{"compound": "PbSnS2 (lead tin sulfide)", "space_group": "#12", "system": "(010) slab, 4.1 Å thick layer", "method": "HISS+SOC", "calculated VBM–CBM gap [eV]": 2.09, "measured": "bulk PbSnS2 (Pnma): optical gap = 1.05 eV"}
{"compound": "(001) Cs2MoO2S2 surface", "space_group": "#15", "system": "13.1 Å thick layer", "method": "r2SCAN", "VBM depth below vacuum [eV]": 5.75}
{"compound": "NbPtGe (niobium platinum germanide)", "space_group": "#187", "method": "PBEsol", "remark": "without LO-TO splitting", "maximum zone-center phonon frequency (no LO-TO splitting) [cm⁻¹]": 246}
{"compound": "intermetallic CaZn11", "space_group": "#141", "method": "r2SCAN", "average DOS within approximately ±0.4 eV of the Fermi level [states/eV per atom]": 0.182}
{"compound": "FrAg2CuTeS", "space_group": "Cm", "method": "HSE06", "calculated VBM–CBM gap [eV]": 2.72}
{"compound": "Heusler Co2MnGa", "space_group": "#225", "system": "lutetium replacing manganese, 1 of 8 replaced", "method": "r2SCAN+rVV10", "average DOS within approximately ±0.4 eV of the Fermi level [states/eV per atom]": 0.781, "spin polarisation in the vicinity of the Fermi level [%]": 9.67, "net spin magnetization integrated over the cell [μ_B]": 30.89, "largest local magnetic moment (spin contribution) [μ_B]": 3.095}
{"compound": "Cu2SiSe3", "space_group": "#44", "system": "neutral vacancy on the selenium sublattice (next to 3 Cu and 1 Si), 30-atom supercell, referenced to the pure elements", "method": "PBEsol", "defect formation energy [eV]": 2.06}
{"compound": "intermetallic CaPdBi", "space_group": "#216", "method": "HSE06", "calculated VBM–CBM gap [eV]": 0.00}
{"compound": "(001) intermetallic Mn3Co2 surface", "space_group": "#15", "system": "5.8 Å thick layer", "method": "r2SCAN", "calculated VBM–CBM gap [eV]": 0.00}
{"compound": "AlB2-type ZrB2", "system": "vanadium replacing zirconium, 1 of 8 replaced", "method": "r2SCAN+SOC", "average DOS within approximately ±0.4 eV of the Fermi level [states/eV per atom]": 0.172}
{"compound": "Hf4NiPd7Sn4", "space_group": "P-43m", "method": "r2SCAN+rVV10", "volume [A^3/atom]": 17.1}
{"compound": "Zr3Ni2Si4", "space_group": "C2/m", "system": "neutral Si vacancy (3-fold site), 27-atom cell, from the pure elements", "method": "PET-MAD-S 1.6 (machine-learned potential)", "defect formation energy [eV]": 1.84}
{"compound": "Hf6NbC7 (hafnium niobium carbide)", "space_group": "#166", "method": "HSE06", "average DOS within approximately ±0.4 eV of the Fermi level [states/eV per atom]": 0.144}
{"compound": "Ti3Ta", "space_group": "Imm2", "system": "(100) surface, 5.6 Å film", "method": "r2SCAN", "average DOS within approximately ±0.2 eV of the Fermi level [states/eV per atom]": 1.410}
{"compound": "intermetallic Co2Ni3", "space_group": "#12", "method": "MACE-MPA-0 (machine-learned potential)", "Debye temperature from elastic constants [K]": 535.6}
{"compound": "1T-TiS2", "system": "iridium replacing titanium, 1 of 9 replaced", "method": "r2SCAN", "remark": "doubtful: it includes the strain energy of another functional's geometry", "energy of substitution [eV]": 3.79}
{"compound": "Sr2ZrTaO6 (strontium zirconium tantalum oxide)", "space_group": "#2", "system": "neutral vacancy on the oxygen sublattice (site 3 of 3), 30-atom supercell, referenced to the pure elements", "method": "SevenNet-l3i5 (machine-learned potential)", "defect formation energy [eV]": 5.71}
{"compound": "OsO2Cl2", "space_group": "#69", "method": "MS-PBEl", "remark": "doubtful: the average over energy may be far from the value at the Fermi level itself, and can even change the other way", "average DOS within approximately ±0.4 eV of the Fermi level [states/eV per atom]": 0.632}
{"compound": "Nb2W2S7Te", "space_group": "Cm", "system": "Ta substituting for Nb (6-fold site), 1 in 8", "method": "rVV10", "remark": "doubtful: it relaxed to a cell whose proportions differ from the given one's by over 8%", "average DOS within approximately ±0.4 eV of the Fermi level [states/eV per atom]": 0.520}
{"compound": "D03 Cu3Al", "system": "silver replacing aluminum, 1 of 8 replaced", "method": "r2SCAN", "average DOS within approximately ±0.4 eV of the Fermi level [states/eV per atom]": 0.260}
{"compound": "Ti2AgAl3", "space_group": "R-3m", "system": "Sn substituting for Al, 1 in 12", "method": "HSE06", "average DOS within approximately ±0.4 eV of the Fermi level [states/eV per atom]": 0.354, "spin polarisation in the vicinity of the Fermi level [%]": -33.64, "net spin magnetization integrated over the cell [μ_B]": 6.572, "largest local magnetic moment (spin contribution) [μ_B]": 1.089}
{"compound": "ZrSn2SSe5", "space_group": "#8", "method": "HSE06+D3", "calculated VBM–CBM gap [eV]": 1.02}
{"compound": "BaAg2Al", "space_group": "R-3m", "method": "r2SCAN+D3(BJ)", "calculated VBM–CBM gap [eV]": 0.00}
{"compound": "intermetallic NbMnCoGa", "space_group": "#216", "method": "MACE-MPA-0 (machine-learned potential)", "volume [A^3/atom]": 13.5}
{"compound": "AgGaSe2 (silver gallium selenide)", "space_group": "#33", "method": "LDA", "remark": "doubtful: it includes the strain energy of another functional's geometry", "ΔEf [eV atom⁻¹]": -0.37, "measured": "AgGaSe2 (I-42d): formation enthalpy = -239.4 kJ/mol (298 K, EMF)"}
{"compound": "Ti3AuC (titanium gold carbide)", "space_group": "#63", "system": "neutral vacancy on the gold sublattice, 30-atom supercell, referenced to the pure elements", "method": "PET-OMat-S (machine-learned potential)", "defect formation energy [eV]": 2.56}
{"compound": "GeSi5", "space_group": "#155", "method": "HSE06", "ΔEf [eV atom⁻¹]": 0.02}
{"compound": "intermetallic Mg2Pd5Au5", "space_group": "#12", "system": "neutral magnesium antisite on the palladium site (next to 6 Au, 2 Mg and 4 Pd), 36-atom supercell, referenced to the pure elements", "method": "PBEsol", "remark": "doubtful", "defect formation energy [eV]": -1.13}
{"compound": "Cr", "space_group": "Im-3m", "system": "Co substituting for Cr, 3.12% Co", "method": "r2SCAN", "remark": "doubtful", "average DOS within approximately ±0.4 eV of the Fermi level [states/eV per atom]": 0.241, "spin polarisation in the vicinity of the Fermi level [%]": 45.43, "net spin magnetization integrated over the cell [μ_B]": 3.828, "largest local magnetic moment (spin contribution) [μ_B]": 2.770}
{"compound": "SrSnS2 (strontium tin sulfide)", "space_group": "#11", "system": "(100) slab, 12.6 Å thick layer", "method": "r2SCAN+D3(BJ)-ATM", "VBM depth below vacuum [eV]": 4.70}
{"compound": "(11-20) hexagonal TaB2 surface", "system": "4.6 Å thick layer", "method": "PBEsol", "E_vac − EF [eV]": 5.25, "measured": "TaB2 (P6/mmm): work function = 4.06 eV (extrapolated to 0 K from linear high-temperature dependence)"}
{"compound": "Hf4TiC5 (hafnium titanium carbide)", "space_group": "#87", "method": "HSE06", "average DOS within approximately ±0.4 eV of the Fermi level [states/eV per atom]": 0.096}